First-principles data

C4H8Br4O2Sn [Pbcn, #60] by r2SCAN+rVV10 shifted to the HSE06 gap -> long-wavelength refractive index 1.82, clamped-ion dielectric permittivity ε(∞) 3.31, RI at 589 nm 1.87, optical anisotropy Δn in the long-wavelength limit 0.074, birefringence Δn at 589 nm 0.085, Abbe's number 20
Ba3In2Sb4 [C2/c, #15] by r2SCAN+rVV10 shifted to the HSE06 gap -> long-wavelength refractive index 3.31, clamped-ion dielectric permittivity ε(∞) 11.0, RI at 589 nm 4.26, optical anisotropy Δn in the long-wavelength limit 0.281, birefringence Δn at 589 nm 0.626, photon energy at which the direct absorption coefficient reaches 1 μm⁻¹ 1.41 eV
Cs3Pb2Br7 [I4/mmm] by r2SCAN shifted to the HSE06 gap+SOC -> long-wavelength refractive index 2.03, clamped-ion dielectric permittivity ε(∞) 4.14, RI at 589 nm 2.20, optical anisotropy Δn in the long-wavelength limit 0.078, birefringence Δn at 589 nm 0.109, photon energy at which the direct absorption coefficient reaches 1 μm⁻¹ 1.61 eV
stannite copper cadmium germanium selenide by r2SCAN shifted to the HSE06 gap -> long-wavelength refractive index 3.12, clamped-ion dielectric permittivity ε(∞) 9.75, RI at 589 nm 3.60, optical anisotropy Δn in the long-wavelength limit 0.176, birefringence Δn at 589 nm 0.200, photon energy at which the direct absorption coefficient reaches 1 μm⁻¹ 0.86 eV
Ag3InZrTe4 [P-43m, #215] by r2SCAN+rVV10 shifted to the HSE06 gap -> long-wavelength refractive index 2.90, clamped-ion dielectric permittivity ε(∞) 8.42, RI at 589 nm 3.69, photon energy at which the direct absorption coefficient reaches 1 μm⁻¹ 1.95 eV, theoretical excess of the optical onset over the energy gap 0.02 eV, photon energy at which the direct absorption coefficient reaches 10 μm⁻¹ 2.23 eV
Li2CuO2 (lithium cuprate) [C2/m, #12] by r2SCAN shifted to the HSE06 gap -> long-wavelength refractive index 1.91, clamped-ion dielectric permittivity ε(∞) 3.63, RI at 589 nm 1.97, optical anisotropy Δn in the long-wavelength limit 0.321, birefringence Δn at 589 nm 0.398, Abbe's number 19
FeSn2Te2F2 [P-4m2, #115] by r2SCAN shifted to the HSE06 gap -> long-wavelength refractive index 3.22, clamped-ion dielectric permittivity ε(∞) 10.4, RI at 589 nm 3.73, optical anisotropy Δn in the long-wavelength limit 0.425, birefringence Δn at 589 nm 0.781, photon energy at which the direct absorption coefficient reaches 1 μm⁻¹ 1.41 eV
CaCuCl3 [C2/c, #15] by r2SCAN+rVV10 shifted to the HSE06 gap -> long-wavelength refractive index 1.78, clamped-ion dielectric permittivity ε(∞) 3.18, RI at 589 nm 1.82, optical anisotropy Δn in the long-wavelength limit 0.052, birefringence Δn at 589 nm 0.054, Abbe's number 32
NaCr3O8 [C2/m, #12] by r2SCAN+U shifted to the HSE06 gap -> long-wavelength refractive index 2.17, clamped-ion dielectric permittivity ε(∞) 4.72, RI at 589 nm 2.30, optical anisotropy Δn in the long-wavelength limit 0.042, birefringence Δn at 589 nm 0.083, Abbe's number 11
K2LaUTe4 [P2/m] by r2SCAN+rVV10 shifted to the HSE06 gap -> long-wavelength refractive index 2.47, clamped-ion dielectric permittivity ε(∞) 6.11, RI at 589 nm 2.35, optical anisotropy Δn in the long-wavelength limit 0.262, birefringence Δn at 589 nm 0.043, photon energy at which the direct absorption coefficient reaches 1 μm⁻¹ 1.26 eV
In3SeCl7 [P3m1, #156] by r2SCAN+rVV10 shifted to the HSE06 gap -> long-wavelength refractive index 1.96, clamped-ion dielectric permittivity ε(∞) 3.83, RI at 589 nm 2.02, optical anisotropy Δn in the long-wavelength limit 0.032, birefringence Δn at 589 nm 0.034, Abbe's number 22
C7H10NO5P [P-1] by r2SCAN+rVV10 shifted to the HSE06 gap -> long-wavelength refractive index 1.73, clamped-ion dielectric permittivity ε(∞) 3.00, RI at 589 nm 1.77, optical anisotropy Δn in the long-wavelength limit 0.319, birefringence Δn at 589 nm 0.358, Abbe's number 26
Na2RuH6 [Cmcm, #63] by r2SCAN shifted to the HSE06 gap -> long-wavelength refractive index 2.17, clamped-ion dielectric permittivity ε(∞) 4.72, RI at 589 nm 2.30, optical anisotropy Δn in the long-wavelength limit 0.168, birefringence Δn at 589 nm 0.242, photon energy at which the direct absorption coefficient reaches 1 μm⁻¹ 2.43 eV
CaAl2As2O7 [R32, #155] by r2SCAN shifted to the HSE06 gap -> long-wavelength refractive index 1.74, clamped-ion dielectric permittivity ε(∞) 3.04, RI at 589 nm 1.77, optical anisotropy Δn in the long-wavelength limit 0.090, birefringence Δn at 589 nm 0.099, Abbe's number 38
Sr3Cr(BO3)3 [R-3] by r2SCAN+U shifted to the HSE06 gap -> long-wavelength refractive index 1.76, clamped-ion dielectric permittivity ε(∞) 3.10, RI at 589 nm 1.78, optical anisotropy Δn in the long-wavelength limit 0.028, birefringence Δn at 589 nm 0.032, Abbe's number 54
RbPbVO5 [C2/c, #15] by r2SCAN shifted to the HSE06 gap -> long-wavelength refractive index 2.06, clamped-ion dielectric permittivity ε(∞) 4.23, RI at 589 nm 2.15, optical anisotropy Δn in the long-wavelength limit 0.129, birefringence Δn at 589 nm 0.153, photon energy at which the direct absorption coefficient reaches 1 μm⁻¹ 2.73 eV
CsPtCuH6 [P312, #149] by r2SCAN shifted to the HSE06 gap -> long-wavelength refractive index 2.12, clamped-ion dielectric permittivity ε(∞) 4.48, RI at 589 nm 2.30, optical anisotropy Δn in the long-wavelength limit 0.337, birefringence Δn at 589 nm 0.517, photon energy at which the direct absorption coefficient reaches 1 μm⁻¹ 2.81 eV
monazite-type strontium chromate by r2SCAN shifted to the HSE06 gap -> long-wavelength refractive index 2.03, clamped-ion dielectric permittivity ε(∞) 4.11, RI at 589 nm 2.10, optical anisotropy Δn in the long-wavelength limit 0.082, birefringence Δn at 589 nm 0.091, Abbe's number 19 [measured: refractive index = 2.01]
KUBr5 [C2/c] by r2SCAN+U shifted to the HSE06 gap -> long-wavelength refractive index 1.75, clamped-ion dielectric permittivity ε(∞) 3.05, RI at 589 nm 1.79, optical anisotropy Δn in the long-wavelength limit 0.073, birefringence Δn at 589 nm 0.086, Abbe's number 23
KCuZrF7 [Cmcm, #63] by r2SCAN shifted to the HSE06 gap -> long-wavelength refractive index 1.50, clamped-ion dielectric permittivity ε(∞) 2.25, RI at 589 nm 1.51, optical anisotropy Δn in the long-wavelength limit 0.029, birefringence Δn at 589 nm 0.033, Abbe's number 76
MgCo4(P2O7)4 [P1, #1] by r2SCAN+U shifted to the HSE06 gap -> long-wavelength refractive index 2.30, clamped-ion dielectric permittivity ε(∞) 5.28, RI at 589 nm 1.76, optical anisotropy Δn in the long-wavelength limit 0.755, birefringence Δn at 589 nm 0.578, photon energy at which the direct absorption coefficient reaches 1 μm⁻¹ 0.97 eV
Eu(HF2)2 [Fddd, #70] by r2SCAN shifted to the HSE06 gap -> long-wavelength refractive index 1.45, clamped-ion dielectric permittivity ε(∞) 2.10, RI at 589 nm 1.46, optical anisotropy Δn in the long-wavelength limit 0.038, birefringence Δn at 589 nm 0.037, Abbe's number 48
Tl2MnHf2Se6 [C2/m, #12] by r2SCAN+rVV10 shifted to the HSE06 gap -> long-wavelength refractive index 2.99, clamped-ion dielectric permittivity ε(∞) 8.93, RI at 589 nm 3.71, optical anisotropy Δn in the long-wavelength limit 0.061, birefringence Δn at 589 nm 0.259, photon energy at which the direct absorption coefficient reaches 1 μm⁻¹ 1.84 eV
LiYb2F7 [Cmm2, #35] by r2SCAN shifted to the HSE06 gap -> long-wavelength refractive index 1.36, clamped-ion dielectric permittivity ε(∞) 1.85, RI at 589 nm 1.36, optical anisotropy Δn in the long-wavelength limit 0.009, birefringence Δn at 589 nm 0.009, Abbe's number 140